| Compound | Symmetry | Case | Method | Total spin population on the Mg atoms [electrons] | Total spin population on the O atoms [electrons] | Total spin population on the Pt atoms [electrons] |
|---|---|---|---|---|---|---|
| magnesium oxide | Fm-3m, no. 225 | Pt_Mg defect, charge -1, spin 1/2, about D4h symmetry | HSE06 | 0.00 | 0.26 | 0.75 |